Compound & Case & Functional & Remark & ΔG(separated reactants → reactant complex) at 25 °C [kJ mol⁻¹] & ΔG‡(TS1) vs. separated reactants (Si–O formation + H transfer, 25 °C) [kJ mol⁻¹] & Gibbs free energy of the intermediate (adduct) relative to the separated reactants at 25 °C [kJ mol⁻¹] & G$_{rel}$ of TS2 (Si–Si scission + 3 H transfers, 25 °C, zero at isolated reactants) [kJ mol⁻¹] & Product-complex free energy at 25 °C, referenced to the free reactants [kJ mol⁻¹] \\
\hline
the aqueous cleavage of the Si-Si bond of SiF3-SiH3 (a cluster model of silicon) by water & 3 further explicit waters, in pure water, associative path & PBE0-D3(BJ)/SMD//B3LYP-D4 & this method missed its lab check & 23.8 & 52.4 & 18.2 & 96.1 & -73.9 \\